| crystal | system | functional | remark | result |
|---|---|---|---|---|
| the reaction CH3C(CH)CH2* → CH3C(C)CH2* + H* on Al-terminated Al3Ta(110) | - | RPBE//rev-vdW-DF2 | not checked against measurements | reaction energy E_rxn, non-interacting separate adsorbates 0.63 eV |
| amorphous HfO2 surface with an OH density of 6.7 nm⁻² | reaction O-H* + Ru(tmm)(CO)3 → O-Ru(CO)3(tmm·H)* (Ru(tmm)(CO)3 = tricarbonyl(trimethylenemethane)ruthenium) at a full inhibitor layer of acetic acid (bound by AcOH + OH* → C2H3O2* + H2O; 6.7 per nm²), less one molecule per cell,, simulation cell cross-section 1.19 nm² | optB88-vdW//r2SCAN+rVV10 | not checked against measurements; a surface atom is drawn up, over an unknown barrier; one patch of a glass that a learned potential made | final-state energy with products adsorbed, relative to reactants at infinite separation 0.26 eV |
| amorphous SiO2 surface with an OH density of 4.1 nm⁻² | reaction O-H* + HfCl4 → O-HfCl3* + HCl at a full inhibitor layer of trimethoxy(propyl)silane (bound by Si(nPr)(OMe)3 + H* → SiC5H13O2* + CH4O; 2.8 per nm²), simulation cell cross-section 1.45 nm² | optB88-vdW//r2SCAN+rVV10 | not checked against measurements; one patch of a glass that a learned potential made; the slab has a lower form | final-state energy with products adsorbed, relative to reactants at infinite separation -0.05 eV |
| AlN(0001) with 3/4 ML NH2 and 1/4 ML NH3 on the top-layer Al atoms | reaction Ru(PhEt)(Et-chd) → Ru(PhEt)* + Et-chd (Ru(PhEt)(Et-chd) = (1-ethyl-1,4-cyclohexadiene)(ethylbenzene)ruthenium), simulation cell cross-section 1.00 nm² | rev-vdW-DF2//r2SCAN+rVV10 | not checked against measurements; the polar slab has an unscreened field; the product isn't quite the equation's | reaction energy between isolated reactants and isolated products 1.73 eV |
| surface decomposition of SiH2Cl* to SiHCl* + H* on the Si termination of TiSi2(111) in the C54 phase | - | optB88-vdW//rev-vdW-DF2 | not checked against measurements | reaction energy E_rxn, non-interacting separate adsorbates -0.18 eV |
| splitting of CHCHC* into co-products CHC* and CH* on the (211) face of rhodium | - | r2SCAN+rVV10//rev-vdW-DF2 | not checked against measurements; the slab's lower magnetic state isn't used | reaction energy E_rxn, non-interacting separate adsorbates -0.51 eV |
| NH2/NH-terminated amorphous Si3N4 (4.3 NH2/nm², 4.3 NH/nm²) | reaction Ru(tmm)(CO)3 → Ru(tmm)(CO)2* + CO (Ru(tmm)(CO)3 = tricarbonyl(trimethylenemethane)ruthenium) at a full inhibitor layer of benzenethiol (bound by PhSH + NH2* → C6H5S* + NH3; 3.4 per nm²), simulation cell cross-section 1.16 nm² | HSE06-D3(BJ)//r2SCAN+rVV10 | not checked against measurements; its edge-sharing tetrahedra may be unusually reactive; one patch of a glass that a learned potential made; the slab has a lower form | final-state energy with products adsorbed, relative to reactants at infinite separation 2.50 eV; reaction energy between isolated reactants and isolated products 2.67 eV |
| RuF* dissociation to Ru* and F* on Ru(0001) at a preadsorbed N coverage of 5.9 nm⁻² | cell cross-section 1.02 nm^2 | rev-vdW-DF2 | this method puts whole depositions too far uphill | reaction energy E_rxn, non-interacting separate adsorbates 0.74 eV |
| the reaction Co(tmeda)Cl* + Al(CH3)2Cl2* → Co(tmeda)(CH3)Cl* + Al(CH3)Cl2* on Al/Co-terminated CoAl(110) | tmeda: tetramethylethylenediamine | rev-vdW-DF2 | this method puts whole depositions too far uphill; a bond is so stretched that an adsorbate may be little more than its pieces; a pose with a barely broken bond is lower | reaction energy E_rxn, non-interacting separate adsorbates 0.71 eV |
| reaction Ir(acac)(CO)2* → Ir(acac)(CO)* + CO* on Ir(111) | acac: acetylacetonate | RPBE//rev-vdW-DF2 | this method puts whole depositions too far uphill | reaction energy E_rxn, non-interacting separate adsorbates -0.33 eV |
| bare NiSi(010), in the setting Pnma, whose b is the shortest axis | reaction MoCl5 → MoCl4* + Cl* at a full inhibitor layer of aniline (bound by aniline → C6H6N* + H*; 2.7 per nm²), 1.13 nm² cell | optB88-vdW//r2SCAN+rVV10 | not checked against measurements; the slab has a lower form | final-state energy with products adsorbed, relative to reactants at infinite separation -2.25 eV |
| BH3* → BH2* + H* on Mo(110) precovered with 23.2 B/nm² | cell cross-section 1.12 nm^2 | RPBE//rev-vdW-DF2 | not checked against measurements; an adsorbed state may be short-lived | reaction energy E_rxn, non-interacting separate adsorbates -0.36 eV |
| surface reaction SiHI_ads → SiH_ads + I_ads on single-crystal Cu(111) | - | optB88-vdW//rev-vdW-DF2 | not checked against measurements | reaction energy E_rxn, non-interacting separate adsorbates -0.39 eV |
| reaction CHC* → CH* + C* on Si-terminated TiSi(210) (axes b < c < a) | - | RPBE//rev-vdW-DF2 | not checked against measurements; the surface itself rearranges | reaction energy E_rxn, non-interacting separate adsorbates 0.68 eV |
| C2H5* → CH3* + CH2* step on the Si-terminated ZrSi2(021) slab (bulk axes ordered c < a < b) | - | optB88-vdW//rev-vdW-DF2 | not checked against measurements | reaction energy E_rxn, non-interacting separate adsorbates -0.13 eV |
| pristine W(110) | reaction NMe3 → C3H8N* + H* (by C-H scission; NMe3 = trimethylamine), simulation cell cross-section 1.13 nm² | rev-vdW-DF2//r2SCAN+rVV10 | not checked against measurements | reaction energy before product desorption, relative to the separated reactants, with the surface annealed -2.02 eV |